Simulation summary

At the transition-state theory on RPBE//r2SCAN+rVV10 level, the etch step (*O)SiF3 + Cl(g) → *O• + SiClF3(g) (Cl• breaking the last Si-O back bond, from the Si side; once the site has reacted with 2 HF) on F-covered α-cristobalite SiO$_2$(101), 4.9 F per nm² (A = 1.63 nm² per surface cell) (remark: r2SCAN+rVV10 missed its lab check on barriers; semilocal DFT tends to lower or remove radicals' barriers; without the halogen atom's spin-orbit coupling) shows a log10 of the rate of crossing the barrier in s⁻¹ (from the gas at 1 Torr, per free site, 25 °C) of -14.7, a log10 of the rate of crossing the barrier in s⁻¹ (from the gas at 1 Torr, per free site, 250 °C) of -6.6 and a log10 of the rate of crossing the barrier in s⁻¹ (from the gas at 1 Torr, per free site, 600 °C) of -2.3.